1. interstitial H in amorphous In-Sn-Zn-O with an In:Sn:Zn atomic ratio of 1:1:1, charge +1, hydroxyl O bonded to Sn at 2.13 and 2.24 Å and In at 2.56 Å, next O at 2.09 Å from H: DFT-r2SCAN (remark: a learned potential made the glass; this method's wavenumbers just missed their lab check) harmonic O-H stretch wavenumber 3597 cm-1, O-H bond length 0.975 Å, Bader charge of H 0.60 e
2. hydrogen interstitial (H_i) in amorphous In-Ge oxide with In:Ge = 5:1, charge +1 (hydroxyl), O–In bond lengths 2.16, 2.16 and 2.44 Å, H to next O 2.56 Å: DFT-r2SCAN (remark: a learned potential made the glass; this method's wavenumbers just missed their lab check) harmonic O-H stretch wavenumber 3752 cm-1, O-H bond length 0.965 Å, Bader charge of H 0.58 e
3. interstitial H in amorphous In-Sn-Zn-O with an In:Sn:Zn atomic ratio of 4:1:1, q = +1, hydroxyl site: O coordinated by Zn (1.99 Å), In (2.16 Å), In (2.31 Å), next O 2.01 Å away from H: DFT-r2SCAN (remark: a learned potential made the glass; this method's wavenumbers just missed their lab check) harmonic O-H stretch wavenumber 3509 cm-1, O-H bond length 0.976 Å, Bader charge of H 0.60 e